CaSiP₂O₈ (C2/m, no. 12) / GGA-PBEsol / shear modulus (VRH average): 70.15 GPa / isotropic Young's modulus in the Voigt–Reuss–Hill (VRH) scheme: 168.8 GPa / ν_VRH: 0.203 / longitudinal sound speed in the polycrystalline material: 7.613 km s⁻¹ / polycrystalline transverse sound velocity: 4.647 km s⁻¹
Pb₄SnTe₅ (I4/mmm, no. 139) / r²SCAN / atomic volume: 34.4 A^3/atom
SrCa₃TeS₃ (Amm2, no. 38) / GGA-PBEsol / bulk modulus B0: 52 GPa
YZr₃ (P6̄m2, no. 187) / LDA / atomic volume: 23.2 A^3/atom
Rb₂Au₆SiGe (R3m, no. 160) / r2SCAN+SOC / atomic volume: 23.9 A^3/atom
CdAg₂ZrS₄ (I4̄, no. 82) / OFR2 (remark: doubtful: it includes the strain energy of another functional's geometry) / heat of formation: -0.78 eV atom⁻¹
LiAlS₂ (I4̄2d, no. 122) / r²SCAN / harmonic mean of the directional hole effective masses: 0.758 m0
stannite Cu₂HgGeS₄ (I4̄2m, no. 121), [001]–[110] shear strain: +1.12% / r²SCAN / E_strain: 0.301 meV/atom / shear component of the stress tensor: 0.434 GPa
HfSiO₄ (P4/nbm, no. 125) / HSE06+BSE / Eb^exc of the direct-exciton ground state: 0.852 eV / optical gap (lowest bright exciton): 5.006 eV / refractive index at λ = 589 nm from the Bethe–Salpeter equation: 1.996
CsLiPbF₆ (P312, no. 149) / GGA-PBEsol / bulk modulus B0: 23 GPa
CsGaPH (P3m1) / rMS-RPBEl / atomic volume: 24.3 A^3/atom
AgIr₇ (P4/mmm, no. 123), -0.5% isotropic strain within the (110) plane / GGA-PBEsol / density of states within about 0.2 eV of the Fermi energy: 0.850 states/eV per atom / E_strain: 1.212 meV/atom / ⟨σ∥⟩ (tension positive): -2.767 GPa